interstitial H2 in a-InGaZnO4 (cooling rate 3 K/ps) was studied in DFT (r2SCAN) (remark: a learned potential made the glass; not checked against measurements), where its standard deviation across sites adjoining voids of the lowest barrier height ΔE‡ for one-step conversion of H2 to M–H plus hydroxyl (net charge 0) equals 0.24 eV and its standard deviation of the lowest single-hop H2 migration barrier over void-adjacent sites in charge state 0 equals 0.38 eV.